Simulation summary

At the r²SCAN+rVV10 level, the etch step (*Cl)(*O)2ZnCl → the surface without it + ZnCl2(g) (ZnCl2 leaving; once the site has reacted with 2 HCl) on clean a-InGaZnO4 (surface area of 1.16 nm² per cell) (remark: one patch of a glass that a learned potential made; the saddle covers only part of the step) shows a Zn-O distance at the transition state, a bond that the reaction breaks, shorter of two of 1.93 angstrom, a Zn-O distance at the transition state, a bond that the reaction breaks, longer of two of 2.03 angstrom, a Cl-Zn separation at the saddle point (bond broken in the reaction) of 2.74 angstrom and a lower bound on the imaginary-mode wavenumber of the transition state of 62 cm⁻¹.